DFT results

| Compound | Space group | System | Functional | Remark | Result | lab value |
|---|---|---|---|---|---|---|
| rutile IrO2 | - | - | r²SCAN | doubtful | a-axis length 4.488 Å | a = 4.499, c = 3.155 Å (rutile) |
| monoclinic CdCu2GeS3Se | Cm | - | r²SCAN | - | a-axis length 7.871 Å; b-axis length 7.862 Å; unit-cell edge length c 6.582 Å | - |
| monoclinic Zn6AuPt2 | C2/m | - | r²SCAN | - | a-axis length 8.553 Å; b-axis length 3.847 Å; unit-cell edge length c 8.261 Å | - |
| rhombohedral Zn5HgTe6 | R3 | point defect Br_Te (site 2 of 4), substitution level 1/12 | PBEsol | - | a-axis length 7.566 Å; unit-cell edge length c 21.20 Å; average distance from the dopant site to its 4 nearest neighbors 2.777 Å; atomic volume change ΔΩ/Ω_0 1.070 % | - |